HfMn₂S₄ (P4₁22) by r²SCAN => magnetic moment 0.00 Bohr magnetons per atom
KSrCu2F8 (I-4) by r²SCAN => magnetic moment 0.08 Bohr magnetons per atom
O₉Sr₃Ti₂Y (P-3m1) by r²SCAN => magnetic moment 0.07 Bohr magnetons per atom
FrRbAg2F5 (P4/mmm) by r²SCAN => magnetic moment 0.03 Bohr magnetons per atom